Simulation summary

Formula; Space group; System; Method; Remark; Substitution energy E_sub [eV]
Mg-Hf-Ni compound MgHf2Ni9; P4/mmm, tetragonal; tungsten substituting for hafnium (WHf), 1 of 8 replaced; MACE-MPA-0 (machine-learned potential); -; 1.7
B3 BeSe; -; silicon substituting for beryllium (SiBe), 1 of 27 replaced; r2SCAN; -; 4.5
CsCl-type PdAl; -; manganese substituting for palladium (MnPd), 1 of 16 replaced; r2SCAN; doubtful; 1.8
β-InSe; P63/mmc; Lu substituting for In, 1 in 16; rev-vdW-DF2; -; -1.4
breyite (CaSiO3); P-1, triclinic; sodium substituting for calcium (NaCa) (site 3 of 3), 1 of 6 replaced; r2SCAN+D3(BJ)-ATM; -; 5.4
CuAl2-type FeGe2; -; tantalum substituting for germanium (TaGe), 1 of 16 replaced; HSE06; doubtful: it includes the strain energy of another functional's geometry; 0.2
GeSiCSn; Pmc21; Bi substituting for Sn, 1 in 8; r2SCAN; -; 1.2
Pt-Zn-In compound Pt9ZnIn2; P4/mmm, tetragonal; silver substituting for indium (AgIn), 1 of 4 replaced; MS1; doubtful: it includes the strain energy of another functional's geometry; 1.9
B3 MgSe; -; hafnium substituting for magnesium (HfMg), 1 of 27 replaced; r2SCAN; -; 3.2
SrYCuSeTe2; Cmcm, orthorhombic; nickel substituting for copper (NiCu), 1 of 6 replaced; r2SCAN+rVV10; -; 0.6
Hf3Sn2S2Se8; P-3m1, trigonal; lead substituting for tin (PbSn), 1 of 6 replaced; PBEsol; doubtful: it includes the strain energy of another functional's geometry; 1.1
Ti5Ge3; P63/mcm; Ir substituting for Ge, 1 in 12; r2SCAN; -; 0.5
Sr2Pt6BSb; R-3m, rhombohedral; gallium substituting for boron (GaB), 1 of 4 replaced; r2SCAN+SOC; doubtful: it includes the strain energy of another functional's geometry; 0.9
B2 CoGa; Pm-3m, cubic; germanium substituting for cobalt (GeCo), 1 of 16 replaced; PBEsol; -; 2.6
V-Co compound V7Co; Im-3m, cubic; zirconium substituting for vanadium (Zr_V) (next to 8 V), 1 of 28 replaced; r2SCAN; -; 1.5
tungsten molybdenum vanadium sulfide W2MoVS8; Imm2, orthorhombic; phosphorus substituting for sulfur (P_S) (site 3 of 4), 1 of 16 replaced; r2SCAN-L; doubtful: it includes the strain energy of another functional's geometry; 1.9
calcium niobium oxide Ca2Nb2O7; Fd-3m, cubic; chromium substituting for niobium (CrNb), 1 of 8 replaced; PBEsol; -; 4.2
CdGeTeO6; P312, trigonal; fluorine substituting for oxygen (FO), 1 of 18 replaced; r2SCAN; -; 0.2
Cr3Si-type V3Ge; -; manganese substituting for germanium (Mn_Ge), 1 of 8 replaced; HSE06; doubtful: it includes the strain energy of another functional's geometry; 3.1
titanium boride Ti3B4; C2/m, monoclinic; tin substituting for titanium (SnTi) (7-fold site), 1 of 15 replaced; PBEsol; -; 3.5
LiMn3S4F2; P-3m1, trigonal; tin substituting for manganese (SnMn) (next to 3 F and 3 S), 1 of 9 replaced; r2SCAN+rVV10; -; 1.5
hexagonal GdInO3; -; manganese substituting for indium (MnIn), 1 of 6 replaced; HSE06; doubtful: it includes the strain energy of another functional's geometry; -0.7
AlB2-type MgB2; P6/mmm; Ta substituting for Mg, 1 in 18; PET-OMAD-S (machine-learned potential); -; -2.0
Au-In-Sn compound Au4In5Sn3; Cm, monoclinic; aluminum substituting for indium (AlIn) (site 3 of 5), 1 of 15 replaced; r2SCAN; -; 0.1
MgZn2-type BaMg2; -; strontium substituting for barium (SrBa), 1 of 12 replaced; PET-OMat-S (machine-learned potential); -; 0.0
Sc-Ga compound Sc5Ga3; C2/m, monoclinic; hafnium substituting for scandium (HfSc) (site 3 of 4), 1 of 20 replaced; BLYP; doubtful: it includes the strain energy of another functional's geometry; 0.3
Ga7As2Sb5; Cm, monoclinic; tin substituting for antimony (SnSb) (site 5 of 5), 1 of 15 replaced; PET-MAD-S 1.6+D3(BJ) (machine-learned potential); -; 0.8
mercury zinc sulfide HgZn3S4; P-43m, cubic; indium substituting for mercury (InHg), 1 of 4 replaced; SevenNet-l3i5 (machine-learned potential); -; -0.8
Ag2HgSiSe3Te; Cm; Sb substituting for Se (site 2 of 2), 1 in 12; PET-OMAD-S (machine-learned potential); -; 1.1
Ruddlesden-Popper Ba2ZrO4; -; lead substituting for zirconium (PbZr), 1 of 5 replaced; r2SCAN+rVV10; -; 8.1
Mg-In-Bi compound Mg2InBi; Pmmn, orthorhombic; mercury substituting for indium (HgIn), 1 of 8 replaced; PBEsol; doubtful; -0.4
Hf2STe3; Pm, monoclinic; phosphorus substituting for tellurium (PTe) (site 2 of 3), 1 of 12 replaced; HSE06+D3(BJ); -; 1.1